According to DFT-HSE06, NaCaScCl6 (P-31c, no. 163) has a calculated min. direct gap of 5.59 eV and a calculated E_g (with SOC) of 5.47 eV.
According to GW (G0W0@r2SCAN), Ca2Co3O8 (P-1, no. 2) has a calculated min. direct gap of 1.28 eV, a calculated E_g (with SOC) of 1.28 eV, an abs(E_VBM↑ − E_VBM↓) of 0.04 eV, an energy separation between the spin-up and spin-down conduction band minima of 0.21 eV, a spectral weight of the quasiparticle peak at the VBM of 0.63 and a QP weight at the CBM of 0.62.
At the DFT-HSE06 level, Rb2PdCl2F4 (I4/mmm) shows a calculated min. direct gap of 2.87 eV and a calculated E_g (with SOC) of 2.81 eV.
At the DFT-HSE06 level, MgMn(OH)2Cl2 (P3m1, no. 156) shows a calculated min. direct gap of 4.79 eV.
According to DFT-HSE06, Cs2AgGaF6 (Fm-3m, no. 225) has a calculated min. direct gap of 4.88 eV and a calculated E_g (with SOC) of 4.82 eV.
At the DFT-HSE06 level, Ag2SeBr8 (P-1, no. 2) shows a calculated min. direct gap of 1.85 eV and a calculated E_g (with SOC) of 1.66 eV.
According to DFT-HSE06, Ca3ThPu2N6 (C2/m, no. 12) has a calculated min. direct gap of 1.32 eV.
According to DFT-r2SCAN, Ca2CuO2Cl (R-3m, no. 166) has a calculated min. direct gap of 3.17 eV.
At the DFT-HSE06 level, Mg3Te4O11 (P-1, no. 2) shows a calculated min. direct gap of 4.28 eV, a calculated E_g (with SOC) of 4.15 eV and a calculated E_g^dir (with SOC) of 4.26 eV.
At the DFT-HSE06 level, BaTi4(PO4)6 (R-3, no. 148) shows a calculated min. direct gap of 4.68 eV and a calculated E_g (with SOC) of 4.65 eV.
At the DFT-r2SCAN level, Rb2HfF6 (P42/mnm, no. 136) shows a calculated min. direct gap of 7.52 eV and a calculated E_g (with SOC) of 7.52 eV.
At the DFT-HSE06 level, FrRb4I5 (R-3m, no. 166) shows a calculated min. direct gap of 4.78 eV, a calculated E_g (with SOC) of 4.44 eV and a calculated E_g^dir (with SOC) of 4.44 eV.